{"compound": "HfO2", "space_group": "Pca21", "system": "C on O's site next to Zr on Hf's site, charge +1, spin 1/2, on the O site with 4 Hf at a mean 2.18 Å, about C1 symmetry, nucleus: O with 2 Hf at 2.03 to 2.08 Å and 1 Zr at 2.24 Å, 2.56 Å from the atom with the most spin", "method": "PBEsol on HSE06 geometries", "remark": "the electron may be partly the host's own", "¹⁷O hyperfine coupling (Axx + Ayy + Azz)/3 [MHz]": -16.1, "¹⁷O dipolar hyperfine coupling T (A∥ = a_iso + 2T) [MHz]": -6.66, "¹⁷O NQCC [MHz]": 1.62, "Voronoi spin population of the atom [electrons]": 0.046}